Compound & Space group & Case & Functional & m$_{e}$* [m_e] & expt. \\
\hline
orthorhombic C$_{6}$H$_{4}$IN$_{3}$ & Fdd2 & - & HSE06+D3(BJ) & 1.80 & - \\
rutile SnO$_{2}$ & P4$_{2}$/mnm & - & DFT-LDA & 0.19 & electron mass 0.3 m_e (density-of-states) \\
CTe2 & Pa-3 & - & SCAN+rVV10 & 1.97 & - \\
trigonal Zr$_{3}$Pt$_{2}$NiSi$_{3}$ & P3m1 & on the lattice of Ti3Pt2NiSi3 & HSE06 hybrid DFT & 0.97 & - \\